Computed values

HSE06 ΔSCF on r2SCAN+rVV10 geometries gives a Si atom (in F3Si; bonded to 3 F, and to O of the surface) of reacted SiF4 (split into F3Si (on O) and F (on Si)) on dehydrated a-SiO2 surface carrying free OH groups (1.4 per nm²) alongside strained, exposed Si atoms (coverage 0.69 per nm²) (remark: its lab check passed, but had no case like this; one small patch, and a learned potential made the glass; the surface is metastable, as it has a lower form; other products may be lower) a binding energy Eb of the silicon 2p3/2 level with respect to the vacuum level of the surface without adsorbates (calibrated to one measured line) of 110.62 eV and a binding energy offset of the silicon 2p3/2 photoemission peak from the substrate's own peak of 1.77 eV. r2SCAN ΔSCF on r2SCAN+rVV10 geometries gives a surface Si atom (bonded to Cl and 3 Si; 1.9 Å below the adsorbate-free surface's top heavy atom; one of 2 alike) beside reacted GaEt3 (split into C4H10ClGa (with Cl from the slab, with no bond to the surface) and C2H5 (on Si)) on Si(100)-(2×1), with one Cl on each dimer atom (coverage 0.85 per nm²) (remark: its lab check passed, but had no case like this; other products may be lower) a binding energy Eb of the silicon 2p3/2 level with respect to the vacuum level of the surface without adsorbates (calibrated to one measured line) of 105.79 eV, a binding energy offset of the silicon 2p3/2 photoemission peak from the substrate's own peak of 0.87 eV, a Si 2p3/2 XPS shift due to initial-state effects, measured from the substrate's own peak of 0.65 eV and a final-state (screening) contribution to the Si 2p3/2 binding energy shift from the substrate line of 0.22 eV.